Computed values

DFT-r2SCAN run on Bi₂AgRuO₆ (R3, #146) (remark: doubtful) finished: formation energy = -1.02 eV/atom
BEEF-vdW run on Al₃InSb₃As (P3m1, #156) finished: formation energy = -0.16 eV/atom
WC run on SrGaTaSe5 (C2/c) (remark: doubtful: it includes the strain energy of another functional's geometry) finished: formation energy = -0.90 eV/atom
SevenNet-l3i5 (machine-learned potential) run on GaAlCo₈La₂ (Immm, #71) (remark: doubtful: it relaxed to a cell whose proportions differ from the given one's by over 8%) finished: formation energy = -0.22 eV/atom
PET-OMat-S (machine-learned potential) run on Ti2Hf2CN3 (Imm2) finished: formation energy = -1.59 eV/atom
DFT (LDA) run on SnAu₂BaSe₄ (I222, #23) (remark: doubtful: it includes the strain energy of another functional's geometry) finished: formation energy = -0.63 eV/atom
DFT-PBEsol run on TiZr₃Ta₄Si₄ (C2/m, #12) finished: formation energy = -0.45 eV/atom
DFT-HSE06 run on NiCo₂Fe₆Si₃ (Imm2, #44) finished: formation energy = -0.29 eV/atom
SG4 run on NbTa₂C₃ (Immm, #71) finished: formation energy = -0.68 eV/atom
DFT (LDA) run on InAl2GaAs2Sb2 (Pm) finished: formation energy = -0.21 eV/atom
DFT-PBEsol run on Ti5In (P-62m) finished: formation energy = -0.08 eV/atom
MS0 run on stannite Cu2HgGeTe4 (I-42m) finished: formation energy = -0.14 eV/atom